The reaction BH2* + H* → BH* + H2(g) (elimination from an adsorbed fragment; the group's H leaves with the other site's H) at the two atoms of one dimer (Ge-BH2 and Ge-H) on H-terminated Si(001)-(2×1) except at the reaction site (2.36 nm² cell) was studied in r2SCAN+rVV10 (remark: other bonds change too; the surface rearranged as it relaxed), where its zero-point-energy correction to the energy barrier from the initial state of the path equals -0.10 eV. Within r2SCAN+rVV10, the etch step (*O)3Si(CH3) + HF(g) → (*O)3SiF + CH4(g) (HF replacing CH3) on amorphous SiO2 with 4.1 Si-CH3 per nm² (at a site where one Si atom starts bonded to O at 1.62, O at 1.64, O at 1.67, C at 1.85 Å, 1.45 nm² cell) (remark: one patch of a glass that a learned potential made; one site of one small amorphous model) is found to have a ZPE(TS) − ZPE(adsorbed state) of -0.09 eV, a zero-point energy correction to the transition-state energy, relative to the separated reactants of -0.01 eV and a zero-point correction to the adsorption energy before reaction of 0.07 eV. Within r2SCAN+rVV10, the etch step H(g) → H (on the site's own Si), with the surface's Si-Si (the named bond) parted (the first reaction of H• near the Si-Si back bond of (*Si)2SiCl2; once the site has reacted with 1 Cl2) on Cl-terminated Si(111) with one Cl per top-layer Si atom (1.15 nm² cell) (remark: an adsorbed atom starts beneath the surface; includes the strain of a crowded layer) is found to have a ZPE(TS) − ZPE(adsorbed state) of 0.02 eV, a zero-point energy correction to the transition-state energy, relative to the separated reactants of 0.04 eV and a zero-point correction to the adsorption energy before reaction of 0.03 eV.